Simulation summary

A Cl_Se center (site 2 of 9) in a sheet of HfSn4SSe9 (1 in 18) was studied in mBEEF (remark: doubtful), where its work function equals 5.47 eV. The (11-20) face of chromium titanium zirconium nitride (CrTi2ZrN4) [R3m] (6.1 Å film) was studied in r²SCAN, where its work function equals 3.42 eV. Within HSE06, a Hg_Ga center in calcium gallium oxide (Ca3GaO) [Pm-3m] (1 in 7) is found to have a density of states within about 0.4 eV of the Fermi level of 0.414 states/eV per atom. Within rev-vdW-DF2, a sheet of VCl3 [R-3] (2 layers) is found to have a mean distance to the nearest neighbour of 2.368 Å, a height between the outermost atoms of 8.494 Å and a mean spacing of the layers of 5.767 Å.